crystal	symmetry	case	theory	remark	ε(+1/+2) − Ev [eV]	Ec − ε(+1/+2) [eV]	ε(0/+1) − Ev [eV]	Ec − ε(0/+1) [eV]	ε(-2/0) − Ev [eV]	Ec − ε(-2/0) [eV]
CdZnSe2	Cm	Se on Zn's site, site 2a at 0.75 0 0.24	r2SCAN+rVV10 with HSE06 band edges	further charges may be stable	0.07	1.78	0.53	1.32	1.52	0.33